At the MVS level, RaSnCl₆ (space group R3̄) shows a calculated energy gap of 3.65 eV.